a-InGaO (In:Ga = 1:5), O atom (neighbours Ga at 1.80 Å (which has 4 O), Ga at 1.82 Å (3 O); 2.64 Å from the defect) at an O vacancy (charge 0; the missing O was bonded to 1 In and 2 Ga; nearest metals Ga at 1.3 Å, Ga at 1.8 Å, In at 2.4 Å, Ga at 3.3 Å and Ga at 3.6 Å), 1 eV broadening, energy scale calibrated to ZnO's measured peak
functional: r2SCAN with half a core hole
remark: such values missed their lab check; a learned potential made the glass
rising-edge energy at 0.25 Mb in the O K-edge absorption spectrum: 531.43 eV
center of gravity of the O K-edge absorption from 528 to 548 eV: 539.17 eV
O K-edge NEXAFS peak position (1st of 5): 533.2 eV
O K-edge absorption peak energy (2nd of 5 peaks): 536.6 eV
energy of the 3rd of 5 peaks in the O K-edge XAS spectrum: 538.4 eV
O K-edge XANES peak energy (peak 4 of 5): 540.0 eV

Ta adatom on freestanding pristine 1H-WSe2 monolayer, biaxially stretched by 6%
functional: HSE06+rVV10 on r2SCAN+rVV10 geometries
remark: the same calculation in r2SCAN+rVV10 missed its lab check
E_ads at the most favorable site, referenced to the isolated atom, positive for binding: 7.81 eV
ETS − E_free atom for penetration through the sheet: -2.34 eV

(OH + H)/Si(100)-(2×1) at one pair per dimer with all OH along the same edge of the row, reaction O-H* + O-Ti(NMe2)3* → (O)2Ti(NMe2)2* + HNMe2 (later ligand exchange; following O-H* + Ti(NMe2)4 → O-Ti(NMe2)3* + HNMe2; the grafted Ti is bonded to one O of the surface), 1.18 nm² cell
functional: r2SCAN+rVV10
remark: may be largely strain
length of the new titanium–oxygen bond in the reaction product: 1.86 Å

near-interface V_O–H defect in the o-Hf0.5Zr0.5O2(100)/a-SiO2 stack, 5.7 Å into the amorphous SiO2 from interface 1
functional: DFT-r2SCAN
remark: one site in one model; shallow levels aren't counted; the passivant doesn't stay bonded at the defect; includes a wider rearrangement of the stack
stable charge state with the Fermi level at the VBM of orthorhombic Hf0.5Zr0.5O2: 3 e
favoured charge state with the Fermi level at the conduction band edge of orthorhombic Hf0.5Zr0.5O2: 0.00 e

monoclinic HfO2(001) film on an amorphous SiO2 substrate, O atom (bonded to 4 Hf at 2.13 to 2.37 Å; 2.1 Å from the defect's centre; 5.2 Å into the monoclinic HfO2 from the interface) at an O vacancy (charge +2; 5.9 Å into the monoclinic HfO2 from the interface) in a stack
functional: PBEsol ΔSCF on HSE06 geometries
remark: atoms' shifts narrowly missed their lab check; one small model of the interface
O 1s CLS vs. the average BE in the defect-free m-HfO2 interior: 0.98 eV
initial-state part of the O 1s XPS chemical shift, measured from the mean line position within the monoclinic HfO2 with the defect absent: 1.08 eV
final-state component of the O 1s CLS vs. the mean line in the interior of pristine m-HfO2: -0.10 eV

interstitial Ir in low-density vitreous SiO2, charge -1, Fermi level at mid-gap, mean over cells' lowest sites
functional: DD-PBE0 on r2SCAN geometries
remark: not checked against measurements; the glass is a bond-switching model
solution energy with a gas-phase Ir atom as reference: 1.00 eV

hydroxylated α-cristobalite SiO2(101) (single silanols, 4.9 OH/nm²), band of the Si-O stretch of OH bonded to Si (mixed with the motion of the slab's own bonds; the higher in wavenumber of 2 such; 2 modes per cell) at the reacting site after the step O-H* + SiMe2(NMe2)2 → O-SiMe(NMe2)2* + CH4, 1.6 nm² cell
functional: rev-vdW-DF2
remark: the product may have lower forms
average bond length for the stretching mode: 1.633 Å

N diffusion along the Σ3 (110) twist grain boundary in bcc Mo
functional: RPBE
remark: the same calculation in r2SCAN missed its lab check
Em of interstitial N along [1-12]: 1.50 eV
Em of interstitial N along [1-1-1]: 1.51 eV

beta-Ga2O3, tantalum atom occupying a gallium lattice site, charge +1, spin 1/2, on the Ga site with 6 O at a mean 2.00 Å, about Cs symmetry, nucleus: O with 2 Ga at 1.85 to 1.97 Å and 1 Ta at 2.01 Å, 2.01 Å from the atom with the most spin, mean of 2 alike
functional: PBEsol on HSE06 geometries
remark: sensitive to the k-mesh
isotropic hyperfine parameter a for ¹⁷O: -6.70 MHz
axial component of the ¹⁷O hyperfine tensor, (A∥ − A_iso)/2: -2.87 MHz
spin density integrated over the atom's Voronoi cell: 0.036 electrons

Hf1 O4 Zr1 in Pc, #7, defect pair of a fluorine atom occupying an oxygen lattice site and a scandium atom occupying a hafnium lattice site, polar orthorhombic phase, Hf and Zr in alternate (001) planes, charge -1, spin 1/2, on the O site with 2 Hf and 1 Zr at a mean 2.11 Å, about C1 symmetry, nucleus: Sc with 6 O at 2.11 to 2.34 Å and 1 F at 2.13 Å, part of the defect, 3.97 Å from the atom with the most spin
functional: DD-PBE0 on HSE06 geometries
remark: transition-metal guests' couplings missed their lab check
a_iso(⁴⁵Sc): 0.61 MHz
anisotropic hyperfine constant b of ⁴⁵Sc (A∥ = a + 2b): 0.27 MHz

a-GaZnO (Ga:Zn = 1:5), O atom (bonded to 4 Zn; 3.72 Å from the defect) at an O vacancy holding one H (charge -1; as H on metal; the missing O was bonded to 1 Ga and 3 Zn; nearest metals Ga at 1.7 Å, Zn at 1.8 Å, Zn at 2.3 Å, Zn at 2.6 Å and Zn at 3.1 Å)
functional: HSE06 on r2SCAN geometries
remark: such values missed their lab check; a learned potential made the glass; it may ionize in a larger cell; metals trap two of the electrons, and in HSE06 such forms are almost never as stable as charge +1
¹⁷O quadrupolar coupling constant C_Q: 3.71 MHz

HfI4 + SiH2Cl2 → Hf(SiHCl2)I3 + HI (silylation, gas phase)
functional: PBE0-D3(BJ)//ωB97X-D3(BJ)
remark: not checked against measurements; an atom bridges the metal and another atom in the product
enthalpy change from reactants to products at 298 K: 170.6 kJ mol⁻¹

wurtzite GaN in P63mc, Fe on Ga's site next to Sc on Ga's site, charge +1, spin 2, about C1 symmetry, nucleus: Fe with 4 N at 1.87 to 1.94 Å, part of the defect and with the most spin
functional: DFT-HSE06
spin density integrated over the atom's Voronoi cell: 3.743 electrons
s-projected spin magnetization within the atom's PAW sphere: 0.020 electrons
integrated p spin density inside the atomic PAW sphere: 0.068 electrons
d-orbital spin population in the atom's PAW sphere: 3.575 electrons

the reactant complex of the gas-phase abstraction Zn(CH3)2 + O → Zn(CH2)(CH3) + OH, triplet
functional: PW6B95-D3(BJ)//ωB97X-D3(BJ)
remark: not checked against measurements; a structure keeps a stray imaginary mode
H − H(separated reactants) at 298 K: -70.3 kJ mol⁻¹

quartz-type GeO2, interstitial aluminum, in the lowest form on its migration path
functional: DFT-PBEsol
remark: not checked against measurements
lowest principal value of the defect elastic dipole, q = +1, Fermi energy at the valence-band maximum (expansion positive): 5.0 eV
elastic dipole P_mid (intermediate eigenvalue, positive for outward expansion of the crystal), charge +1, EF = VBM: 5.3 eV
largest principal elastic dipole component, q = +1, Fermi level referenced to and set at the VBM (positive sign for lattice dilation): 8.0 eV

low-density a-InGaZnO4 (ρ = 5.24 g/cm³), O atom (neighbours Ga at 1.91 Å (which has 4 O), Zn at 2.08 Å (5 O), In at 2.16 Å (6 O), In at 2.16 Å (5 O)), defect-free, quenched sample 6, 1 eV broadening, energy scale calibrated to ZnO's measured peak
functional: LAK with a full core hole on r2SCAN geometries
remark: not checked against measurements; a learned potential made the glass
O K-edge σ_abs at peak 1 of 4: 0.81 Mb
σ_peak (O K-edge, 2nd of 4 peaks): 0.83 Mb
σ_peak (O K-edge XAS, peak 3 of 4): 0.79 Mb
maximum cross-section of the 4th of 4 peaks in the O K-edge absorption spectrum: 0.36 Mb

a-InGaO (In:Ga = 1:2), O atom (bonded to 1 In and 2 Ga at 1.85 to 2.17 Å), defect-free, quenched sample 4
functional: r2SCAN with semicore states
remark: such values missed their lab check; a learned potential made the glass
¹⁷O quadrupolar coupling constant C_Q: 5.17 MHz

ZrSiO4 in I41/amd, F on O's site next to P on Si's site, charge +1, spin 1/2, about Cs symmetry, nucleus: F with 2 Zr at 2.09 to 2.23 Å and 1 O at 2.40 Å, part of the defect, 2.65 Å from the atom with the most spin
functional: DFT-HSE06
remark: this charge is never the stable one
spin density integrated over the atom's Voronoi cell: 0.000 electrons

bare (10-10) surface of wurtzite ZnO, reaction InMe2* → InMe* + Me* (further dissociation; following InMe3 → InMe2* + Me*; the grafted In is bonded to two O of the surface), 1.34 nm² cell
functional: rev-vdW-DF2//r2SCAN+rVV10
remark: not checked against measurements
reaction energy: 0.57 eV
best-site reaction energy to the product, among the sites sampled: 0.59 eV

a-InGaZnO (In:Ga:Zn = 5:1:6), metal atom (of those within 4 Å) whose 1s level changes most at interstitial H (charge +1)
functional: HSE06 ΔSCF on r2SCAN geometries
remark: not checked against measurements; a learned potential made the glass; without the cell's charged background, about 0.2 eV higher per unit of positive charge; some sites aren't minima in HSE06; some sites include a lasting rearrangement of the glass
avg. ΔBE(Zn 2p) (17 Zn sites, vs. mean Zn BE of the defect-free film): 0.14 eV
Zn 2p binding energy minus its mean value in the defect-free film (minimum over 17 Zn sites): -0.58 eV
highest Zn 2p core-level shift among 17 Zn sites, relative to the mean Zn 2p binding energy of the defect-free film: 0.66 eV

amorphous In-Ga-Zn oxide (In:Ga:Zn = 2:3:1), Ga atom (bonded to 5 O; 2.40 Å from the defect) at interstitial H (charge -1; as a hydroxyl; nearest metals Ga at 2.4 Å, Ga at 2.5 Å, In at 2.6 Å, Ga at 2.7 Å and In at 2.9 Å)
functional: DFT-r2SCAN
remark: such values missed their lab check; a learned potential made the glass; it may ionize in a larger cell; metals trap two of the electrons, and in HSE06 such forms are almost never as stable as charge +1
C_Q(⁷¹Ga): -21.4 MHz
electric field gradient asymmetry parameter: 0.42

gaseous YCl2(NHtBu)⁻, doublet, anion of: (tert-butylamido)dichloroyttrium
functional: ωB97X-D3(BJ)
energy of zero-point vibrations: 3.780 eV

O3 W1 in P21/c, #14, bromine atom occupying an oxygen lattice site, on the 4e site with 2 W neighbours at a mean 1.97 Å
functional: r2SCAN with HSE06 band edges
remark: a further charge may be stable; this method missed its lab check
lowest stable charge state q: 0.00 e

SiO2 on Si(001) (model 3), O atom (bonded to 2 Si at 1.61 to 1.62 Å with an angle of 155°; 4.1 Å from the defect's centre; 0.3 Å into the amorphous SiO2 from the interface) at a Si vacancy with added 3 H (charge 0; spin moment 1 μB; 3.3 Å into the Si from the interface) in a stack
functional: HSE06 ΔSCF
remark: atoms' shifts narrowly missed their lab check; one small model of the interface; the mean of any spin-split line
oxygen 1s binding energy minus its average over the interior of the amorphous SiO2 lacking the defect: -0.97 eV

SrF2(111) slab, reaction SrBr2* → Sr vacancy + SrBr2(g) at a top Sr atom (originally bonded to 7 F), 1.29 nm² cell
functional: HSE06-D3(BJ)//r2SCAN+rVV10
remark: not checked against measurements; a state may be metastable
energy change on desorption of the etch product: 6.55 eV

a-GaZnO (Ga:Zn = 1:2), O atom (bonded to 1 Ga and 3 Zn; 3.78 Å from the defect) at an O vacancy holding two H (charge +2; as one H on metal and a hydroxyl; the missing O was bonded to 1 Ga and 3 Zn; nearest metals Ga at 1.7 Å, Zn at 2.1 Å, Zn at 2.3 Å, Zn at 2.9 Å and Ga at 3.4 Å)
functional: DFT-r2SCAN
remark: such values missed their lab check; a learned potential made the glass
¹⁷O quadrupolar coupling constant C_Q: 2.65 MHz
electric field gradient asymmetry parameter: 0.67

unmodified ZrO2(-111) in the monoclinic phase, ordered monolayer of the alcohol C10H5F17O (R-OH → RO* + H*, R = 1H,1H,2H,2H-perfluorodecyl, H* on a surface anion), 2.25 molecules per nm², 1 per cell
functional: rev-vdW-DF2
remark: not checked against measurements
grafting energy per molecule from the vapour onto the ungrafted surface (favourable when negative): -2.14 eV
energy change per unit area on reaction of the gas with the uncoated surface (negative if energy is released): -4.8 eV/nm²

zinc-blende GaAs, defect pair of an arsenic-on-gallium antisite and a boron atom occupying a gallium lattice site, charge +2, Cs symmetry, local vibrational mode: the highest of 3
functional: DFT-r2SCAN
Δω_harm (¹¹B→¹⁰B at defect B): 23.5 1/cm

reaction Zr(C2H4)CpCl2* → ZrCpCl2* + C2H4* on Al-terminated D023-ZrAl3(110)
functional: optB88-vdW//rev-vdW-DF2
remark: the same calculation in rev-vdW-DF2 missed its lab check
intrinsic activation energy of the surface step, from the adsorbed reactant: 0.04 eV

CH3OH(ad) → CH3O(ad) + H(ad) on Cp/Ru(0001) (Cp precoverage 1.3 × 10¹⁴ cm⁻²), 1.59 nm² cell
functional: RPBE//rev-vdW-DF2
remark: not checked against measurements
reaction energy relative to isolated adsorbed species, without coadsorbate interactions: -0.46 eV

fluorinated (0001)-oriented alpha-phase Al2O3, fluorine areal density 10.2×10¹⁴ cm⁻², ligand transfer F* + BCl3 → Cl* + BFCl2, which hands Cl to a top Al atom (originally bonded to 2 O and 2 F; already with 1 Cl in place of as many F), 1.37 nm² cell
functional: transition-state theory on r2SCAN+rVV10
remark: this method missed its lab check on barriers; a lower path may exist; the saddle may be that of another motion; the starting surface has a lower form
base-10 logarithm of the forward rate per unoccupied site in s⁻¹, from the gas at 1 Torr, 150 °C: -23.7
base-10 logarithm of the forward rate per unoccupied site in s⁻¹, from the gas at 1 Torr, 250 °C: -19.1
base-10 logarithm of the forward rate per unoccupied site in s⁻¹, from the gas at 1 Torr, 350 °C: -15.9
log10 of the kinetic constant in s⁻¹ for the adsorbed molecule passing over the barrier at 150 °C: -16.9
log10 of the kinetic constant in s⁻¹ for the adsorbed molecule passing over the barrier at 250 °C: -11.3
log10 of the kinetic constant in s⁻¹ for the adsorbed molecule passing over the barrier at 350 °C: -7.5

aqueous equilibrium [MoO3(OH)]⁻ + C7H6O3 ⇌ [MoO2(C7H4O3)(OH)(H2O)]⁻, ligand, in any protonation state: salicylate
functional: DLPNO-CCSD(T)/CBS//B3LYP-D4 plus ωB97M-V/SMD solvation with no outer waters
remark: not checked against measurements, and ωB97M-V/SMD's mean absolute error on binding constants is 9.3 log units
logarithm of the equilibrium constant (log_10 K) at 25 °C: -1.4